PdPt3Te8 in #12
functional: r2SCAN+rVV10
Drude plasma energy ħΩ_p: 3.87 eV
root-mean-square Fermi velocity: 5.78 ×10⁵ m/s
ρ0 × λ: 21.0 ×10⁻¹⁶ Ω m²
ħω_p,min: 3.54 eV
plasma frequency along the direction where it is highest: 4.12 eV
ρλ along the most favorable axis: 20.1 ×10⁻¹⁶ Ω m²

PtAg4Au in #12
functional: DFT (r2SCAN)
Drude plasma energy ħΩ_p: 6.64 eV
root-mean-square Fermi velocity: 10.5 ×10⁵ m/s
ρ0 × λ: 12.2 ×10⁻¹⁶ Ω m²
ħω_p,min: 6.03 eV
plasma frequency along the direction where it is highest: 7.34 eV
ρλ along the most favorable axis: 10.1 ×10⁻¹⁶ Ω m²

PtAuTe4 in C2/m
functional: r2SCAN+rVV10
Drude plasma energy ħΩ_p: 4.73 eV
root-mean-square Fermi velocity: 7.83 ×10⁵ m/s
ρ0 × λ: 18.5 ×10⁻¹⁶ Ω m²
ħω_p,min: 3.43 eV
plasma frequency along the direction where it is highest: 5.56 eV
ρλ along the most favorable axis: 14.1 ×10⁻¹⁶ Ω m²

Ag2Au6Sb in #65
functional: DFT (r2SCAN)
Drude plasma energy ħΩ_p: 6.05 eV
root-mean-square Fermi velocity: 9.49 ×10⁵ m/s
ρ0 × λ: 13.5 ×10⁻¹⁶ Ω m²
ħω_p,min: 5.12 eV
plasma frequency along the direction where it is highest: 7.30 eV
ρλ along the most favorable axis: 8.93 ×10⁻¹⁶ Ω m²

Y3Mg3Cu2Au in #189
functional: DFT (r2SCAN)
Drude plasma energy ħΩ_p: 3.65 eV
root-mean-square Fermi velocity: 3.86 ×10⁵ m/s
ρ0 × λ: 15.7 ×10⁻¹⁶ Ω m²
ħω_p,min: 2.98 eV
plasma frequency along the direction where it is highest: 4.72 eV
ρλ along the most favorable axis: 9.00 ×10⁻¹⁶ Ω m²

NiRh2Zn in #119
functional: DFT (r2SCAN)
Drude plasma energy ħΩ_p: 3.58 eV
root-mean-square Fermi velocity: 2.71 ×10⁵ m/s
ρ0 × λ: 12.0 ×10⁻¹⁶ Ω m²
ħω_p,min: 2.81 eV
plasma frequency along the direction where it is highest: 3.91 eV
ρλ along the most favorable axis: 10.2 ×10⁻¹⁶ Ω m²

Mg6In2Sn in #136
functional: DFT (r2SCAN)
Drude plasma energy ħΩ_p: 6.15 eV
root-mean-square Fermi velocity: 9.03 ×10⁵ m/s
ρ0 × λ: 12.5 ×10⁻¹⁶ Ω m²
ħω_p,min: 6.05 eV
plasma frequency along the direction where it is highest: 6.33 eV
ρλ along the most favorable axis: 11.7 ×10⁻¹⁶ Ω m²

PdAu2Bi6 in #14
functional: r2SCAN+rVV10
Drude plasma energy ħΩ_p: 3.81 eV
root-mean-square Fermi velocity: 5.60 ×10⁵ m/s
ρ0 × λ: 20.3 ×10⁻¹⁶ Ω m²
ħω_p,min: 3.55 eV
plasma frequency along the direction where it is highest: 4.15 eV
ρλ along the most favorable axis: 17.3 ×10⁻¹⁶ Ω m²

SrLaNi4Si2 in #187
functional: DFT (r2SCAN)
Drude plasma energy ħΩ_p: 5.17 eV
root-mean-square Fermi velocity: 5.64 ×10⁵ m/s
ρ0 × λ: 11.1 ×10⁻¹⁶ Ω m²
ħω_p,min: 2.03 eV
plasma frequency along the direction where it is highest: 6.17 eV
ρλ along the most favorable axis: 7.92 ×10⁻¹⁶ Ω m²

Ni3Al7 in #229
functional: DFT (r2SCAN)
Drude plasma energy ħΩ_p: 4.08 eV
root-mean-square Fermi velocity: 5.74 ×10⁵ m/s
ρ0 × λ: 18.3 ×10⁻¹⁶ Ω m²

CaPt2SnSb in #11
functional: DFT (r2SCAN)
Drude plasma energy ħΩ_p: 4.80 eV
root-mean-square Fermi velocity: 7.14 ×10⁵ m/s
ρ0 × λ: 15.9 ×10⁻¹⁶ Ω m²
ħω_p,min: 4.00 eV
plasma frequency along the direction where it is highest: 5.23 eV
ρλ along the most favorable axis: 13.1 ×10⁻¹⁶ Ω m²

BaAg3Ga2 in P6/mmm
functional: DFT (r2SCAN)
Drude plasma energy ħΩ_p: 5.08 eV
root-mean-square Fermi velocity: 5.79 ×10⁵ m/s
ρ0 × λ: 12.9 ×10⁻¹⁶ Ω m²
ħω_p,min: 4.16 eV
plasma frequency along the direction where it is highest: 6.54 eV
ρλ along the most favorable axis: 8.98 ×10⁻¹⁶ Ω m²

HfZr2Ni3PdAs4 in #6
functional: DFT (r2SCAN)
Drude plasma energy ħΩ_p: 1.04 eV
root-mean-square Fermi velocity: 2.52 ×10⁵ m/s
ρ0 × λ: 122 ×10⁻¹⁶ Ω m²
ħω_p,min: 0.86 eV
plasma frequency along the direction where it is highest: 1.14 eV
ρλ along the most favorable axis: 96.5 ×10⁻¹⁶ Ω m²

Ta2CrB2 in P4/mbm
functional: DFT (r2SCAN)
Drude plasma energy ħΩ_p: 2.43 eV
root-mean-square Fermi velocity: 2.97 ×10⁵ m/s
ρ0 × λ: 29.1 ×10⁻¹⁶ Ω m²
ħω_p,min: 2.28 eV
plasma frequency along the direction where it is highest: 2.70 eV
ρλ along the most favorable axis: 22.3 ×10⁻¹⁶ Ω m²

ThZn3Ga in #107
functional: DFT (r2SCAN)
Drude plasma energy ħΩ_p: 4.62 eV
root-mean-square Fermi velocity: 7.06 ×10⁵ m/s
ρ0 × λ: 17.0 ×10⁻¹⁶ Ω m²
ħω_p,min: 4.41 eV
plasma frequency along the direction where it is highest: 4.71 eV
ρλ along the most favorable axis: 16.9 ×10⁻¹⁶ Ω m²

LaZrPd4Al2 in #187
functional: DFT (r2SCAN)
Drude plasma energy ħΩ_p: 4.07 eV
root-mean-square Fermi velocity: 4.08 ×10⁵ m/s
ρ0 × λ: 13.7 ×10⁻¹⁶ Ω m²
ħω_p,min: 2.44 eV
plasma frequency along the direction where it is highest: 4.68 eV
ρλ along the most favorable axis: 10.7 ×10⁻¹⁶ Ω m²